the Σ5 (110)/(7-10)[001] asymmetric tilt grain boundary in fcc Cu was studied in r²SCAN (remark: this method missed its lab check), where its grain boundary energy equals 1.044 J/m² and its areal excess volume equals 0.30 Å.
Within r²SCAN, the asymmetric 35.4° grain boundary (1 -4 1)/(-11 -4 5) (Σ27) in fcc Al (remark: not checked against measurements) is found to have a grain boundary energy of 0.7 J/m².